tetragonal CaRhAl₄Si₂ (space group P4/mmm) was studied in PBEsol, where its mean atomic volume equals 17.6 Å³/atom.

monoclinic SnPbGeTe₃ (space group Cc) was studied in HSE06, where its E_f equals -0.25 eV/atom.

Within N12, hexagonal LuAuO₂ (space group P6₃/mmc) (in the ScAuO₂ lattice) is found to have a calculated bandgap energy of 2.28 eV.

Within MACE-MPA-0 (machine-learned potential), tetragonal Ag₂ZnGeTe₄ (space group I4̄) is found to have a mean atomic volume of 31.7 Å³/atom.

rhombohedral IrCo₃GeSi₃ (space group R3) was studied in LDA (remark: doubtful: it includes the strain energy of another functional's geometry), where its E_f equals -0.61 eV/atom.

rhombohedral CaB₂TiO₆ (space group R3̄c) was studied in PBEsol, where its elastic Debye temperature θ_D equals 600.5 K.

Within HSE12s, tetragonal Sc₄HfZrIn₂ (space group I4/mmm) is found to have a calculated bandgap energy of 0.00 eV.

Within MACE-MPA-0 (machine-learned potential), rhombohedral PbSc₂GeO₆ (space group R3) is found to have a Voigt–Reuss–Hill shear modulus of 54.40 GPa, an aggregate Young's modulus Y (VRH) of 144.2 GPa, an elastic stiffness coefficient c11 of 233.0 GPa, an elastic stiffness coefficient c12 of 115.2 GPa, an elastic stiffness coefficient c13 of 86.26 GPa and an elastic stiffness coefficient c33 of 203.2 GPa.